With r²SCAN, we obtain for monoclinic Ta2V4Ga3C3 (space group C2/c, no. 15) a worst-axis ρ0λ of 35.9 ×10⁻¹⁶ Ω m².

Calculations on La6BiAs2Te3 (space group C2/m) with r2SCAN+rVV10 yield a worst-axis ρ0λ of 43.9 ×10⁻¹⁶ Ω m².

With r²SCAN, we obtain for Ta3Mn3C (space group I41md) a worst-axis ρ0λ of 71.7 ×10⁻¹⁶ Ω m² and a degree of transport spin polarisation of 2 %.

With r²SCAN, we obtain for IrAuZn2 (space group P4/mmm) a worst-axis ρ0λ of 18.5 ×10⁻¹⁶ Ω m².

With r²SCAN, we obtain for monoclinic Ti3TaFe (space group C2/m, no. 12) a worst-axis ρ0λ of 28.2 ×10⁻¹⁶ Ω m².

With r²SCAN, we obtain for rhombohedral HfTaC2 (space group R-3m, no. 166) a worst-axis ρ0λ of 10.6 ×10⁻¹⁶ Ω m².

Calculations on orthorhombic EuNpN3 (space group Imma, no. 74) with r²SCAN yield a worst-axis ρ0λ of 37.7 ×10⁻¹⁶ Ω m² and a degree of transport spin polarisation of 46 %.

With r²SCAN, we obtain for orthorhombic YAsO (space group Imm2, no. 44) a worst-axis ρ0λ of 229 ×10⁻¹⁶ Ω m².

With r²SCAN, we obtain for tetragonal CaNiSb (space group I4_1md, no. 109) a worst-axis ρ0λ of 21.0 ×10⁻¹⁶ Ω m².

With r2SCAN+rVV10, we obtain for orthorhombic TaPdTe5 (space group Cmcm, no. 63) a worst-axis ρ0λ of 303 ×10⁻¹⁶ Ω m².

Calculations on tetragonal ZrGa (space group I4_1/amd, no. 141) with r²SCAN yield a worst-axis ρ0λ of 44.2 ×10⁻¹⁶ Ω m².

With r²SCAN, we obtain for orthorhombic CaMg5 (space group Cmmm, no. 65) a worst-axis ρ0λ of 11.6 ×10⁻¹⁶ Ω m².

With r²SCAN, we obtain for tetragonal Ni2GaSi (space group P4/mmm, no. 123) a worst-axis ρ0λ of 16.1 ×10⁻¹⁶ Ω m².

Calculations on orthorhombic Y3Ag2Zn9 (space group Immm, no. 71) with r²SCAN yield a worst-axis ρ0λ of 23.5 ×10⁻¹⁶ Ω m².

With r²SCAN, we obtain for Ba3Cu2Zn2P4 (space group P-3m1) a worst-axis ρ0λ of 675 ×10⁻¹⁶ Ω m².

With r²SCAN, we obtain for hexagonal Nb2Mn3Fe (space group P6_3/mmc, no. 194) a worst-axis ρ0λ of 26.0 ×10⁻¹⁶ Ω m².

With r²SCAN, we obtain for Y2CoAl4Si2 (space group I4/mmm) a worst-axis ρ0λ of 102 ×10⁻¹⁶ Ω m².

Calculations on orthorhombic Co3PdGa4 (space group Pmmm, no. 47) with r²SCAN yield a worst-axis ρ0λ of 33.1 ×10⁻¹⁶ Ω m².

With r²SCAN, we obtain for orthorhombic SrAuGa3 (space group Cmcm, no. 63) a worst-axis ρ0λ of 18.2 ×10⁻¹⁶ Ω m².

With r²SCAN, we obtain for trigonal Mg6Ga10Al (space group P-31m, no. 162) a worst-axis ρ0λ of 10.8 ×10⁻¹⁶ Ω m².

Calculations on tetragonal Y5Rh2Sb (space group I4/mcm, no. 140) with r²SCAN yield a worst-axis ρ0λ of 26.0 ×10⁻¹⁶ Ω m².

With r²SCAN, we obtain for hexagonal Y7Ni5In6Ge3 (space group P-6, no. 174) a worst-axis ρ0λ of 117 ×10⁻¹⁶ Ω m².

Calculations on tetragonal NiAuAl (space group I4mm, no. 107) with r²SCAN yield a worst-axis ρ0λ of 10.6 ×10⁻¹⁶ Ω m².

With r²SCAN, we obtain for Ti2VC2 (space group C2/m) a worst-axis ρ0λ of 33.3 ×10⁻¹⁶ Ω m².

Calculations on Mg6Ir5Zn (space group Cmmm) with r²SCAN yield a worst-axis ρ0λ of 17.2 ×10⁻¹⁶ Ω m².

With r²SCAN, we obtain for tetragonal Li6LaPd2 (space group P4/mmm, no. 123) a worst-axis ρ0λ of 20.8 ×10⁻¹⁶ Ω m².

With r²SCAN, we obtain for monoclinic Hf3Zr2Bi2 (space group C2/m, no. 12) a worst-axis ρ0λ of 31.3 ×10⁻¹⁶ Ω m².

Calculations on La3Pt8Al (space group R3m) with r²SCAN yield a worst-axis ρ0λ of 23.3 ×10⁻¹⁶ Ω m².

Calculations on orthorhombic Hf2NiN (space group Cmcm, no. 63) with r²SCAN yield a worst-axis ρ0λ of 46.1 ×10⁻¹⁶ Ω m².

Calculations on hexagonal CaInAl (space group P-6m2, no. 187) with r²SCAN yield a worst-axis ρ0λ of 17.0 ×10⁻¹⁶ Ω m².

Calculations on tetragonal LaRh2Sb2 (space group P4/nmm, no. 129) with r²SCAN yield a worst-axis ρ0λ of 38.3 ×10⁻¹⁶ Ω m².

With r²SCAN, we obtain for Hf5ZnSb3 (space group P63/mcm) a worst-axis ρ0λ of 27.7 ×10⁻¹⁶ Ω m².